* H-covered InP(001)-2×2, neutral Te atom on P's site, one H on each dimer, 1.39 nm² cell: rev-vdW-DF2//r2SCAN+rVV10 (remark: r2SCAN+rVV10 missed its lab check; the dopant has lost some of that site's bonds) segregation energy from the ninth atomic layer to the top atomic layer (a threefold site next to one anion) (negative if favourable) -0.65 eV